Simulation summary

At the r2SCAN+rVV10 with HSE06 band edges level, F-43m ZnTe(110) on F-43m InAs(110) shows a band offset VBM(ZnTe) − VBM(InAs) of -0.15 eV. At the r2SCAN+rVV10 with HSE06 band edges level, the Sr2NBr(10-14) (R-3m)/Pb2O3(10-1) (P21/c) interface shows a band offset VBM(Sr2NBr) − VBM(Pb2O3) of 1.32 eV and a band offset CBM(Sr2NBr) − CBM(Pb2O3) of 2.21 eV.